SnMgNa5Sb in P-6m2 / r2SCAN+rVV10 / net magnetization 0.0 Bohr magnetons per atom
U2KSe6 in Immm / r2SCAN+rVV10 (remark: the magnetic order is undecided) / net magnetization 0.5 Bohr magnetons per atom
Hg2YNaO4 in R-3m / r2SCAN / net magnetization 0.0 Bohr magnetons per atom
Cu2PtPd5 in P4/nmm / r2SCAN (remark: the magnetic order is undecided) / net magnetization 0.1 Bohr magnetons per atom
V3BaS6I2 in P321 / r2SCAN+rVV10 (remark: the magnetic order is undecided) / net magnetization 0.2 Bohr magnetons per atom
MgV2Se4 in I41/amd / r2SCAN / net magnetization 0.6 Bohr magnetons per atom
CoLiNaN in Pmmm / r2SCAN / net magnetization 0.0 Bohr magnetons per atom
Mg2KRbP2 in P4/nmm / r2SCAN+rVV10 / net magnetization 0.0 Bohr magnetons per atom
YNi5 in P6/mmm / PBE / net magnetization 0.3 Bohr magnetons per atom
sodium hydroxide in Pbcm / r2SCAN+rVV10 / net magnetization 0.0 Bohr magnetons per atom
K2TiTeO6 in R3 / PBE / net magnetization 0.0 Bohr magnetons per atom
Cu3Cs3Sb2 in P-3m1 / HSEsol / net magnetization 0.0 Bohr magnetons per atom
rutile hafnia / r2SCAN+rVV10 / net magnetization 0.0 Bohr magnetons per atom
Sn5Co6Y3 in Immm / PBE / net magnetization 0.0 Bohr magnetons per atom
α-iron(II) sulfate / PBE / net magnetization 0.0 Bohr magnetons per atom
RhVSb in F-43m / r2SCAN / net magnetization 0.0 Bohr magnetons per atom
BaCo2P2O8 in P-3 / r2SCAN / net magnetization 0.0 Bohr magnetons per atom
Cs2TaNF4 in P4mm / r2SCAN+rVV10 / net magnetization 0.0 Bohr magnetons per atom
YbNaRb2F6 in Fm-3m / PBEsol (remark: the magnetic order is undecided) / net magnetization 0.1 Bohr magnetons per atom
RuFe2Ba3O9 in R3m / r2SCAN / net magnetization 0.0 Bohr magnetons per atom
Cu3RbO2 in P-3m1 / r2SCAN / net magnetization 0.0 Bohr magnetons per atom
Cu4Rb3O8 in P-1 / r2SCAN / net magnetization 0.1 Bohr magnetons per atom
Cs2MnAuCl6 in I4/mmm / r2SCAN+U / net magnetization 0.4 Bohr magnetons per atom
Bi2TeSe2 in R3m / r2SCAN+rVV10 / net magnetization 0.0 Bohr magnetons per atom